{"compound": "threefold-coordinated Si atom bonded to two O and one Si near the interface of SiO2 on Si0.75Ge0.25(110) strained to the in-plane lattice constant of Si", "system": "1.4 Å into the amorphous SiO2 from interface 1, total charge 0, reaction: Si• + H2S → Si-SH + H", "method": "r2SCAN+rVV10", "remark": "one path at one site in one model; the bonds that change differ from those named; the released atom ends up bonded, not free; may include a change elsewhere in the stack; not checked against measurements", "initial-state energy on the reaction path, measured from the bare neutral dangling bond and isolated H2S [eV]": 0.27, "apparent activation energy relative to the separated neutral dangling bond and gas-phase H2S [eV]": 0.47, "relative energy of the final state (zero: separated neutral dangling bond and H2S gas molecule) [eV]": -1.07}
{"compound": "reduced-density amorphous InGaZnO4 (ρ = 5.53 g cm⁻³)", "system": "In atom (bonded to 5 O; to 6 O without the defect; 2.74 Å from the defect) at an O vacancy with one H 2.5 Å away (charge -1; as H on metal; the missing O was bonded to 4 In; the metals nearest to the vacant site are In at 1.9 Å, In at 2.0 Å, In at 2.5 Å, In at 2.7 Å and Ga at 3.6 Å)", "method": "r2SCAN", "remark": "not checked against measurements; a learned potential made the glass; metals trap two of the electrons, and in HSE06 such forms are almost never as stable as charge +1; includes a lasting rearrangement of the glass; without the cell's charged background, about 0.2 eV higher per unit of positive charge; with the core hole its sign may differ", "ΔEB(In 1s, initial state) with respect to the pristine-film In average [eV]": -0.20, "initial-state contribution to the In 1s binding energy shift, referenced to the same atom with no defect present [eV]": -0.12}
{"compound": "non-crystalline silicon oxycarbide containing 9 atom % C but no H (simulation cell Si42C10O64)", "system": "reaction Si-C + H2S → Si-SH + H-C of one molecule with one Si-C bond, at one 1.89 Å bond picked as typical, with the attacked Si bonded to 2 O and 2 C, and the leaving C to 4 Si at angles of 82°, 112° and 120° to the bond, with the molecule beside it, before it reacts", "method": "r2SCAN+rVV10", "remark": "the glass is a bond-switching model", "internuclear distance r between the attacked silicon and the leaving carbon [Å]": 1.89, "separation between the Si under attack and the incoming molecule's S [Å]": 5.67, "r(S_mol···H_transferred) [Å]": 1.34, "r(leaving C···transferred H) [Å]": 6.04}
{"compound": "diamond (carbon)", "system": "Ni substitutional, charge +1, spin 1/2, about C2v symmetry, nucleus: C with 4 C at 1.51 to 1.55 Å, 2.62 Å from the atom with the most spin, mean of 4 alike", "method": "HSE06", "carbon-13 contact hyperfine coupling [MHz]": 5.56, "dipolar part of the ¹³C hyperfine interaction, (A∥ − A_iso)/2 [MHz]": 1.29, "Voronoi spin population of the atom [electrons]": 0.008, "l = 0 projected spin population in the atom's PAW sphere [electrons]": 0.001, "local p-channel spin population (PAW-sphere projection) [electrons]": 0.005}
{"compound": "amorphous In-Ga-Zn oxide (In:Ga:Zn = 1:3:6)", "system": "Ga atom (bonded to 5 O; 3.61 Å from the defect) at an O vacancy holding two H (charge 0; as two H on metals; the missing O was bonded to 2 Ga and 1 Zn; nearest metals Ga at 1.8 Å, Ga at 1.9 Å, Zn at 2.5 Å, Ga at 2.6 Å and Zn at 3.2 Å)", "method": "r2SCAN", "remark": "such values missed their lab check; a learned potential made the glass", "nuclear quadrupole coupling constant C_Q of ⁷¹Ga [MHz]": -15.9, "EFG asymmetry parameter η": 0.57}
{"compound": "zircon (ZrSiO4)", "system": "N atom occupying an O lattice site", "method": "DD-RSH-CAM", "remark": "an unsure finite-size correction; the carriers may be the host's own; a charge may not be stable; this method missed its lab check", "ε(+5/+4) − Ev [eV]": 1.39, "Ec − ε(+5/+4) [eV]": 6.61}
{"compound": "monoclinic hafnium oxide", "space_group": "P2_1/c, no. 14", "system": "Ag atom occupying a Hf lattice site, charge +2, spin 1/2, about C1 symmetry, nucleus: O with 3 Hf at 2.06 to 2.11 Å, 2.61 Å from the atom with the most spin", "method": "HSE06", "smallest-magnitude principal value of the ¹⁷O hyperfine tensor [MHz]": 2.51, "oxygen-17 hyperfine interaction tensor eigenvalue with the middle absolute value [MHz]": 2.90, "¹⁷O A-tensor eigenvalue of largest magnitude [MHz]": -45.3, "core-polarization contribution to the ¹⁷O isotropic hyperfine coupling constant [MHz]": 13.5}
{"compound": "alpha-gallium oxide", "space_group": "R-3c, no. 167", "system": "Cr atom occupying a Ga lattice site, charge state 0, 3 unpaired spins", "method": "HSE06", "Cr self-force constant along the softest principal axis [eV/Å²]": 23.4, "intermediate principal value of the onsite force-constant tensor Φii of the chromium atom [eV/Å²]": 25.2, "on-site spring constant k_max of chromium in the direction of greatest stiffness [eV/Å²]": 25.2}